First-principles data

Formula & Symmetry & Case & Theory & DOS near E_F (about ±0.2 eV) [states/eV per atom] \\
\hline
GeSi8C & R3m, no. 160 & P = 4 GPa & revTPSS & 0.080 \\